Calculated properties

| Formula | Space group | System | Functional | Remark | Result | observed |
|---|---|---|---|---|---|---|
| NbWMo2S8 | Pmm2 | neutral W-on-Mo antisite (site 2 of 2), 24-atom cell, from the pure elements | r²SCAN+rVV10 | doubtful: it includes the strain energy of another functional's geometry | defect formation enthalpy ΔH_f 0.25 eV | - |
| TiAlN2 | #156 | - | DFT-PBEsol | - | compression modulus 200 GPa | - |
| NiCuAl | #107 | - | DFT-PBE | - | formation energy per atom -0.33 eV per atom | - |
| Sn4S5Se3 | #8 | 2D sheet, 1 monolayer | PBE+D3(BJ) | doubtful | conduction band minimum below the vacuum level 5.16 eV | - |
| Sn3GeSi2 | #156 | neutral germanium-on-silicon antisite defect (GeSi) (next to 4 Sn), 24-atom cell, chemical potentials of the pure elements | SevenNet-0 (machine-learned potential) | - | defect formation enthalpy ΔH_f -0.27 eV | - |
| (100)-oriented ZrHfO4 surface | #119 | t_film = 8.1 Å | DFT-PBE | - | mean nearest-neighbor separation 2.002 angstrom; distance between the top and bottom atomic planes of the slab 6.290 angstrom; separation of the closest pair of atoms 1.942 angstrom | - |
| AlGa2N3 | Fmm2 | sheet, 1 layer | PBEsol0 | - | ionization potential 6.51 eV | - |
| epsilon-tantalum nitride | #189 | - | DFT-PBEsol | - | a 5.183 angstrom; cell parameter along the c axis 2.899 angstrom; density 14.40 g/cm³; mean nearest-neighbor separation 2.078 angstrom; separation of the closest pair of atoms 2.039 angstrom | a = 5.185, c = 2.908 Å (ε, hexagonal, powder, Debye-Scherrer X-ray diffraction), density 14.36 g/cm³ (hexagonal, theoretical (X-ray) density) |
| (010)-oriented NbW2Mo2 surface | #42 | t_film = 6.7 Å | DFT-PBEsol | - | surface energy γ 3.30 J m-2 | - |
| Cd2Zn2Se3Te | Cm | (010) surface, 4.2 Å film | PBE+D3 | doubtful: it includes the strain energy of another functional's geometry | surface energy γ 0.33 J m-2 | - |
| (100)-oriented LaCu2Sn2 surface | #129 | t_film = 4.5 Å | DFT (LDA) | doubtful: it includes the strain energy of another functional's geometry | surface energy γ 1.11 J m-2 | - |
| GaAl4P5 | Cm | neutral Al vacancy (site 3 of 4), 30-atom cell | DFT-PBE | - | mean outward NN displacement Δr around the defect -0.072 angstrom; displacement d_max of the most displaced host atom 0.114 angstrom | - |
| AlGa3N4 | #156 | - | DFT-PBEsol | - | formation energy per atom -0.85 eV per atom | - |
| Cs2PtI6 | Fm-3m | Ga substituting for Pt, 1 in 4 | DFT-PBEsol | doubtful | net magnetic moment of the simulation cell (spin only) 0.408 Bohr magnetons; maximum local spin moment 0.024 Bohr magnetons | - |
| MnBi | P63/mmc | (11-20) surface, 4.1 Å film | DFT (LDA) | - | mean nearest-neighbor separation 2.663 angstrom; distance between the top and bottom atomic planes of the slab 2.778 angstrom; separation of the closest pair of atoms 2.663 angstrom | - |
| W3MoSe4Te4 | #156 | selenium-site phosphorus (PSe) (site 3 of 4), 1 in every 12 substituted | DFT (LDA) | - | calculated E_LUMO − E_HOMO 0.000 eV | - |
| Li2GeWO6 | R-3 | - | revPBE | - | effective mass of electrons 0.83 m0 | - |
| wurtzite InN | P63mc | C substituting for N, 1 in 18 | r²SCAN+D3(BJ)-ATM | doubtful: it includes the strain energy of another functional's geometry | substitution energy E_sub 3.29 eV | - |
| fluorite-type nickel disilicide | - | - | DFT (LDA) | - | formation energy per atom -0.46 eV per atom | formation enthalpy -86.5 kJ/mol (298 K) |
| (11-20)-oriented titanium monosulfide surface | #187 | t_film = 11.3 Å | DFT-PBE | - | workfunction 3.52 eV | - |
| (110)-oriented FeCu surface | #123 | t_film = 8.7 Å | RPBE | - | workfunction 4.30 eV | - |
| (001)-oriented CuAuSn surface | #139 | t_film = 13.0 Å | DFT-PBE | - | mean nearest-neighbor separation 2.745 angstrom; distance between the top and bottom atomic planes of the slab 10.58 angstrom; separation of the closest pair of atoms 2.674 angstrom | - |
| antimony(III) telluride | #166 | 2D sheet, 2-layer slab | PBE+D3(BJ) | - | ionization potential 4.67 eV | - |
| (11-20)-oriented CuPt-ordered InGaAs2 surface | #160 | t_film = 10.4 Å | PET-OMAD-S (machine-learned potential) | - | surface energy γ 0.53 J m-2 | - |